PBEsol on HSE06 geometries run on rutile SnO2 in #136, Sn-site Sc, charge +1, spin 1, about C2v symmetry, nucleus: Sn with 6 O at 2.04 to 2.09 Å, 4.81 Å from the atom with the most spin, mean of 4 alike (remark: not a gapped ground state in this method; the isotropic part lacks core polarization) finished: isotropic ¹¹⁹Sn hyperfine coupling constant A_iso = 16.3 MHz, ¹¹⁹Sn dipolar hyperfine coupling T (A∥ = a_iso + 2T) = -0.10 MHz